{"compound": "a-InGaZnO4 (low density, 4.75 g/cc)", "system": "O atom (bonded to 2 Ga and 1 Zn; 2.67 Å from the defect) at interstitial H (charge -1; as a hydroxyl; nearest metals Ga at 2.3 Å, Zn at 2.5 Å, Ga at 2.7 Å, Ga at 2.8 Å and Zn at 3.0 Å)", "method": "r2SCAN", "remark": "such values missed their lab check; a learned potential made the glass; it may ionize in a larger cell; metals trap two of the electrons, and in HSE06 such forms are almost never as stable as charge +1; includes a lasting rearrangement of the glass", "¹⁷O QCC (C_Q) [MHz]": 4.94, "η (EFG)": 0.69}